First-principles data

MVS run on Au3Sb2 [Pbam], (010) surface, 16.8 Å film finished: work function Φ = 4.66 eV